Simulation summary

| Compound | Space group | Case | Method | Remark | Result |
|---|---|---|---|---|---|
| WMoN2 | #194 | - | rev-vdW-DF2 | - | electronic DOS in a window of about ±0.4 eV centered on the Fermi energy 0.400 states/eV per atom |
| BaPd2SbBi | #25 | - | r²SCAN | doubtful: it includes the strain energy of another functional's geometry | formation enthalpy -0.78 eV per atom |
| PtNiSi2 | Pmc21 | (010) surface, 11.6 Å film | GGA-PBE | - | electronic DOS in a window of about ±0.2 eV centered on the Fermi energy 0.490 states/eV per atom |
| CoCu4(100) surface | #12 | 7.3 Å slab | GGA-PBEsol | - | electronic DOS in a window of about ±0.2 eV centered on the Fermi energy 0.875 states/eV per atom; spin polarization around the Fermi energy -55.81 %; maximum spin magnetic moment on a single atom 1.526 μB |
| GeSi3O8 | #10 | nitrogen on the oxygen site (N_O) (site 4 of 4), 12.5% N substitution | GGA-PBE | - | lattice parameter a 4.315 Å; lattice parameter b 2.771 Å; c-axis lattice parameter 8.632 Å; average of the 3 shortest interatomic distances from the doping site 1.834 Å; change in average atomic volume 1.730 % |
| IrCo3 | #187 | - | RPBE | - | electronic DOS in a window of about ±0.4 eV centered on the Fermi energy 1.121 states/eV per atom; spin polarization around the Fermi energy -27.28 %; maximum spin magnetic moment on a single atom 1.794 μB |
| L12 TiCo3 | Pm-3m | (111) surface, 6.1 Å film | GGA-PBE | - | net magnetic moment μ 0.73 μB per atom |
| YCI | #12 | 2D form, layer number N = 1 | vdW-DF-cx | - | WF 4.50 eV |
| BiSbSe2Te | #160 | 2D form, layer number N = 1 | PBE0@PBE | - | IP 6.20 eV |
| WMoS2Se2 | #8 | 2D form, 3L | DFT-LDA | - | IP 5.31 eV |
| Pb4SnS2Te3 | #166 | - | GGA-PBEsol | - | elastic stiffness coefficient c33 70.35 GPa; elastic stiffness coefficient c44 48.11 GPa; Poisson's ratio (Voigt–Reuss–Hill average) 0.260; polycrystalline longitudinal sound velocity 3.376 km s⁻¹; polycrystalline shear wave velocity 1.922 km s⁻¹; Debye temperature derived from elastic moduli 205.7 K |
| CdIn2Se4 | I-42m | (101) surface, 10.6 Å film | HSE06@PBE | - | conduction band minimum below the vacuum level 4.61 eV |